Calculated properties

Calculations on TaCoRuGa in F-43m with DFT (r2SCAN) yield a sizes of spin moments (with spin-orbit coupling, Co) of 1.38 μB and a sizes of spin moments (with spin-orbit coupling, Ru) of 0.16 μB.

Calculations on TlPuO(AsO$_{4}$) in C2/c with DFT (r2SCAN) yield a sizes of spin moments (with spin-orbit coupling, Pu) of 3.32 μB and a net spin moment (with spin-orbit coupling) of 3.86 μB per formula unit.

Calculations on FePdPtAu in P4mm with DFT (r2SCAN) yield a sizes of spin moments (with spin-orbit coupling, Fe) of 3.41 μB, a sizes of spin moments (with spin-orbit coupling, Pd) of 0.28 μB, a sizes of spin moments (with spin-orbit coupling, Pt) of 0.35 μB and a net spin moment (with spin-orbit coupling) of 3.95 μB per formula unit.

With r2SCAN+U, we obtain for MnFe$_{2}$Sb$_{2}$(PO$_{4}$)$_{6}$ in R-3 a sizes of spin moments (with spin-orbit coupling, Mn) of 4.43 μB, a sizes of spin moments (with spin-orbit coupling, Fe) of 4.04 μB and a net spin moment (with spin-orbit coupling) of 5.00 μB per formula unit.

Calculations on CoSb$_{2}$O$_{3}$I$_{2}$ in P-1 with r2SCAN+U+rVV10 yield a sizes of spin moments (with spin-orbit coupling, Co) of 2.50 μB.

Calculations on GdHIF in R-3m with r2SCAN+rVV10 yield a sizes of spin moments (with spin-orbit coupling, Gd) of 6.84 μB.

With DFT (r2SCAN), we obtain for LaCuTa$_{2}$O$_{7}$Br in P4/mmm a sizes of spin moments (with spin-orbit coupling, Cu) of 0.55 μB.

Calculations on Cs4PuCl6 in Cmce with r2SCAN+U yield a sizes of spin moments (with spin-orbit coupling, Pu) of 5.33 μB and a net spin moment (with spin-orbit coupling) of 5.86 μB per formula unit.

Calculations on RbTlOsF₆ in #149 with DFT (r2SCAN) yield a sizes of spin moments (with spin-orbit coupling, Os) of 0.94 μB.

Calculations on TaNbVW in F-43m with DFT (r2SCAN) yield a sizes of spin moments (with spin-orbit coupling, V) of 1.47 μB.

With DFT (r2SCAN), we obtain for Tl₂Zn₃RuF₁₂ in #166 a sizes of spin moments (with spin-orbit coupling, Ru) of 1.19 μB and a net spin moment (with spin-orbit coupling) of 1.99 μB per formula unit.

Calculations on Zn$_{2}$MnSbO$_{6}$ in P2$_{1}$/m with r2SCAN+U yield a sizes of spin moments (with spin-orbit coupling, Mn) of 3.37 μB.

With r2SCAN+rVV10, we obtain for KBeVTe$_{3}$ in P2$_{1}$/m a sizes of spin moments (with spin-orbit coupling, V) of 2.09 μB and a net spin moment (with spin-orbit coupling) of 2.02 μB per formula unit.

Calculations on CrRu$_{2}$Ir in Pnma with DFT (r2SCAN) yield a sizes of spin moments (with spin-orbit coupling, Cr) of 2.11 μB.

Calculations on CsNpNbO$_{6}$ in Imma with r2SCAN+U yield a sizes of spin moments (with spin-orbit coupling, Np) of 0.97 μB.

Calculations on Sr₃Th₂PuN₆ in #12 with DFT (r2SCAN) yield a sizes of spin moments (with spin-orbit coupling, Pu) of 3.52 μB and a net spin moment (with spin-orbit coupling) of 3.83 μB per formula unit.